K2Y3Te4 (P-3m1, trigonal) | r2SCAN+rVV10 | density 4.39 g/cm³ | energy above competing phases 69 meV/atom | cohesive energy 4.18 eV/atom | states at Fermi level 0.43 per eV per atom
CaFe3O6 (R-3, rhombohedral) | r2SCAN+U | density 4.70 g/cm³ | energy above competing phases 104 meV/atom
Cs2Hg5Cl12 (C2/m, monoclinic) | DFT-HSE06 | calculated least direct gap 3.76 eV
K4CuO2I2 (Ibam, orthorhombic) | DFT-r2SCAN | density 3.12 g/cm³ | energy above competing phases 60 meV/atom | cohesive energy 3.10 eV/atom
LiY2Tl (Fm-3m, cubic) | DFT-r2SCAN | volume 26 Å³ per atom
V4C2N (C2/m), no spin | DFT-r2SCAN | density 5.84 g/cm³ | cohesive energy 6.35 eV/atom | states at Fermi level 0.517 per eV per atom
orthorhombic Pb3O4 (Pbam) | r2SCAN+rVV10 | shear modulus 14 GPa | Young's modulus 37 GPa
Ca2Cu3Mn3O12 (P-1) | r2SCAN+U | density 4.42 g/cm³ | energy above competing phases 67 meV/atom
LaAuI (P-3m1, trigonal) | vdW-DF-cx | volume 34 Å³ per atom
EuBrF (R-3m) | DFT-r2SCAN (remark: the magnetic order is undecided) | largest atomic moment 6.74 μB | magnetisation 1.04 T | lead of parallel spins over the best other order 0.0 meV per magnetic atom
Sc2IrCd (Fm-3m, cubic) | DFT-r2SCAN | energy of formation -0.7 eV per atom
Rb2AgCl4 (P4/mmm, tetragonal) | r2SCAN+rVV10 | energy of formation -1.6 eV per atom
CsCoO2 (Fmmm) | r2SCAN+U | net moment 0.0 μB per atom
LiTaIr2 (Fm-3m, cubic) | DFT-HSE06 | calculated band gap 0.0 eV
Cs4Pb4Sn5 (I4, tetragonal), ISPIN = 1 | DFT-PBE | density 5.03 g/cm³ | cohesive energy 2.58 eV/atom
CsNa2Pb2Cl7 (I4/mmm) | DFT-r2SCAN | energy of formation -1.8 eV per atom
KMoO(PO4)Cl (P4/nmm, tetragonal) | r2SCAN+U | energy of formation -2.2 eV per atom
BaLu2O4 (Fd-3m, cubic) | r2SCANh | net moment 0.0 μB per atom
MnV5O6 (P-3m1, trigonal) | r2SCAN+U | volume 10 Å³ per atom
Ca2Mo3O8 (R3m, rhombohedral) | an optimally tuned hybrid with spin-orbit coupling | calculated band gap 2.2 eV
wolframite-type ferric vanadate | r2SCAN+rVV10 | energy of formation -2.2 eV per atom [experiment: FeVO4 (P-1): formation enthalpy -277.72 kcal/mol (298 K)]
ScGa (Pm-3m, cubic) | DFT-r2SCAN | shear modulus 36 GPa | Young's modulus 94 GPa
CuNi2O3 (C2/m) | r2SCAN+U | largest atomic moment 1.64 μB | magnetisation 0.00 T
K2PdAs2 (Cmcm, orthorhombic) | DFT-r2SCAN | density 4.15 g/cm³ | energy above competing phases 189 meV/atom | states at Fermi level 0.65 per eV per atom